{"formula": "CaPt2AuSi", "sg": "P4/nmm", "xc": "r²SCAN", "incompressibility [GPa]": 134}
{"formula": "TlSbS2", "sg": "P2_1/c", "xc": "r²SCAN", "incompressibility [GPa]": 19}